Simulation summary

Pd3Al (space group P4/mbm)
functional: TM
remark: doubtful
extinction coefficient at 589 nm: 4.072

CdHg3S4 (space group Pm-3m)
functional: DFT (r2SCAN)
remark: doubtful
extinction coefficient at 589 nm: 0.414